Simulation summary

surface reaction cyclo[CH2CH2CH2CHCH](ads) → cyclo[CH2CH2CHCHCH](ads) + H(ads) on MnP-type RhSi(011) (Si termination, b < a < c setting)
functional: optB88-vdW//rev-vdW-DF2
remark: not checked against measurements
reaction energy for separately adsorbed reactants and products: 0.06 eV

*IrH(PF3)4 + *H → *Ir(PF3)4 + *H2 on the mixed Al/Ir-terminated IrAl(110) surface
functional: harmonic transition-state theory on optB88-vdW//rev-vdW-DF2
remark: the same calculation in rev-vdW-DF2 missed its lab check on barriers; only an estimate, as no saddle converged
log₁₀(k1/s⁻¹), forward step, per site with θ = 1 for each adsorbed reactant, T = 200 °C: -10.4
log₁₀(k1/s⁻¹), forward step, per site with θ = 1 for each adsorbed reactant, T = 300 °C: -6.6
log₁₀(k1/s⁻¹), forward step, per site with θ = 1 for each adsorbed reactant, T = 400 °C: -3.9
log10 kb (s⁻¹ per site, unit coverages) at 300 °C: -7.4

amorphous In2O3 (a-In2O3), O atom (bonded to 3 In; 3.47 Å from the defect) at interstitial H (charge +1; as a hydroxyl; nearest metals In at 2.6 Å, In at 2.7 Å, In at 2.8 Å, In at 2.9 Å and In at 3.1 Å)
functional: DFT (r2SCAN)
remark: not checked against measurements; a learned potential made the glass; without the cell's charged background, about 0.2 eV higher per unit of positive charge; with the core hole its sign may differ
O 1s XPS binding energy shift (initial-state approximation) referenced to the mean of all O sites in the defect-free film: -0.24 eV
initial-state contribution to the O 1s binding energy shift, referenced to the same atom with no defect present: 0.16 eV

gas-phase dissociative electron attachment e⁻ + tmeda → CH3NCH2CH2N(CH3)2⁻ + CH3, parent molecule: tetramethylethylenediamine
functional: r2SCAN-D4//ωB97X-D3(BJ)
remark: not checked against measurements
Eth (thermochemical, 0 K): 2.22 eV

gas-phase dissociative electron attachment e⁻ + MoCl4(PMe3) → MoCl3(PMe3) + Cl⁻
functional: r2SCAN-D4//ωB97X-D3(BJ)
remark: not checked against measurements; a ground state's spin is unsure
Eth (thermochemical, 0 K): -0.05 eV

TiN in Fm-3m
functional: DFT (r2SCAN)
remark: not checked against measurements
bulk ballistic G/A along [10-1] (T = 300 K): 1.26 ×10¹⁵ S/m²

amorphous SiCN:H with a hydrogen content of 39 at.% (simulation cell Si36N22C28H54), reaction Si-N + CH3OH → Si-OCH3 + H-N of one molecule with one Si-N bond, for one 1.76 Å Si–N linkage taken as typical, its attacked Si having 4 bonds to N and its outgoing N having 1 to H and 2 to Si, at 112° and 113° to the linkage
functional: r2SCAN+rVV10
remark: the glass is a bond-switching model; other bonds change too
reaction-energy zero-point correction ΔZPE (free gas and pristine glass as reference): 0.19 eV

non-crystalline HfO2 with 6.7 surface OH groups per square nanometer, isopropanol adsorbed, in-plane cell area 1.19 nm²
functional: r2SCAN+rVV10
remark: one patch of a glass that a learned potential made
d(O_ads–Hf_surf), shortest: 2.39 Å
d(H_ads–O_surf), shortest: 2.10 Å
adsorbate net charge from Bader analysis: 0.01 e

pristine (110) facet of Ta, ordered monolayer of the carboxylic acid C19H38O2 (R-COOH → RCOO* + ½ H2, R = octadecyl), coverage 5.21 molecules nm⁻², 2 per surface cell
functional: BEEF-vdW on rev-vdW-DF2 geometries
remark: this kind of calculation missed its lab check; such changes were mostly too negative; a carboxylate has bent over, and binds through its carbon too
WF shift vs. uncoated substrate: -1.46 eV

otherwise H-passivated (110) surface of Si, band of the bend of SiH bonded to three Si (4 modes per cell) at the reacting site before the step AsH3(g) → AsH2* + H* (at two bonded surface atoms (bare Si and bare Si)), 1.3 nm² per periodic cell
functional: r2SCAN+rVV10
intensity-weighted centroid of the harmonic frequencies: 626 cm⁻¹
harmonic frequency with H replaced by D: 468 cm⁻¹

dissociative ionization of gaseous Zn(GeH3)Cl to ZnCl⁺ + GeH3 + 2e⁻ by electron impact
functional: CCSD(T)//ωB97X-D3(BJ)
remark: not checked against measurements
Eth (thermochemical, 0 K): 11.92 eV

Si-O bond breaking in silicon oxynitride (modeled by the cluster Si(NH2)2(OH)-OSiH3) by H2O with assistance from H3PO4 in aqueous solution, 3 additional explicit water molecules, 1 M etchant, associative mechanism
functional: PBE0-D3(BJ)/SMD//B3LYP-D4
remark: this method missed its lab check; in ωB97M-V/SMD it lies below a neighboring minimum, so is no barrier from that side
ΔG(isolated reactants → H-transfer TS4) at 25 °C: -55.5 kJ mol⁻¹
Gibbs energy of the seventh transition state relative to the separated reactants (H transfer, 25 °C): -31.5 kJ/mol
Gibbs energy of the eighth transition state relative to the separated reactants (H transfer, 25 °C): -24.9 kJ/mol

cubic boron arsenide in F-43m, C incorporated on the B sublattice
functional: DD-RSH-CAM
remark: this method missed its lab check
(+/0) defect level above the top of the valence band: 1.47 eV
(+/0) defect level below the bottom of the conduction band: 0.32 eV

interstitial F in amorphous Ga2O3, at a site where it rests at charge -1 as a fluoride ion, with F bonded to Ga at 2.01 Å, Ga at 2.02 Å, Fermi level at the conduction band minimum, against ½F2
functional: DD-PBE0
remark: a learned potential made the glass; not checked against measurements; one site in one model
defect formation energy E^f[X^q] for q = -1: -4.51 eV

aqueous [Zn(HS)(H2O)4]⁺, distorted trigonal bipyramidal, singlet; ligand, in any protonation state: sulfide
functional: B3LYP-D4/C-PCM with no outer waters
length of the O–H bond to the most positive H atom: 0.972 Å
ZPE correction: 278.9 kJ mol⁻¹
co-ordination number of the zinc centre: 5

gas-phase reaction MoOCl3 → MoOCl2 + Cl
functional: CCSD(T)//PBE0-D3(BJ)
enthalpy of reaction at 298 K: 312.8 kJ mol⁻¹

rock salt AlN with Zr on 18.8% of the cation sites and compensating vacancies on 6.25% of the cation sites, stress-free, one quasi-random Al36Zr9N48 cell
functional: HSE06 on r2SCAN+rVV10 geometries
remark: the same calculation in r2SCAN+rVV10 missed its lab check
relative energy with respect to the wurtzite phase: 174.8 meV per formula unit

Ge (germanium) in Fd-3m, vacancy-type Frank partial dislocation, (111) stacking fault bounded by 1/3⟨111⟩ partials running along ⟨110⟩, minimum-energy core found, arrayed dipoles with a core-to-core spacing of 16 Å
functional: DFT (r2SCAN)
remark: the same calculation in HSE06 missed its lab check; the cell has little or no gap, so it may not be converged; bands overlap or are partly filled
E_HOMO − E_VBM(bulk), with bulk Eg = 0.34 eV: -0.01 eV
lowest unoccupied level relative to the bulk VBM (bulk band gap 0.34 eV): -0.03 eV

the Σ5 (430)/(100)[001] asymmetric tilt grain boundary in fcc Ag
functional: DFT (PBEsol)
remark: not checked against measurements; the cut leaves faces that lie above the crystal's plain ones
work of separation per unit area: 1.79 J m-2

Ru→Ni substitution (Ru in place of Ni) at the Σ3 (112)[1-10] symmetric tilt GB in CsCl-structure NiAl, solute coverage of one atom per 0.80 nm²
functional: RPBE
remark: not checked against measurements
solute segregation energy to the energetically preferred site from a substitutional site in bulk NiAl (negative if bound): -0.11 eV

Zr in place of Nb at the 180° domain wall on (11-20) in R3c LiNbO3, the Y wall, charge -1, defect at (0.5, 0.5, 0.5) of the non-polar parent's rhombohedral cell, one defect per 82 Å² of wall
functional: r2SCAN on r2SCAN+rVV10 geometries
remark: not checked against measurements
intrinsic domain-wall motion barrier (no defect) for the same wall area: 0.214 eV

elementary step CH3N(CH2)NH2* + * → CH3NCH2* + NH2* on Mo(110)
functional: r2SCAN+rVV10//rev-vdW-DF2
remark: the same calculation in rev-vdW-DF2 missed its lab check
intrinsic activation energy of the surface step, from the adsorbed reactant: 0.46 eV

LaScO3 with the perovskite structure, coherently strained (001) film, biaxial ε∥ = -3%, P21/m symmetry, referred to pseudocubic axes with b ≥ a
functional: DFT-LDA
remark: the same calculation in r2SCAN+rVV10 missed its lab check; r2SCAN+rVV10 missed a lab check of how strain shifts anatase's soft mode
soft TO mode frequency for E ∥ a: 180 cm⁻¹
soft-mode wavenumber along b: 149 cm⁻¹
soft-mode frequency along the c axis: 103 cm⁻¹
fraction of the a-axis ionic permittivity due to the soft mode: 0.13
relative contribution of the soft mode to the lattice dielectric constant along b: 0.45
fractional soft-mode contribution to ε_ion along c: 0.10

antipolar orthorhombic (Pbca) ZrO2 with Sc on 6.25% of the cation sites and compensating vacancies on 1.56% of the O sites, clamped to the polar phase's (001) plane at -3% biaxial strain, in its own lowest orientation, one quasi-random Zr30Sc2O63 cell
functional: DFT-LDA
remark: not checked against measurements
total energy difference with respect to the Pca2_1 ferroelectric film: -82.8 meV per formula unit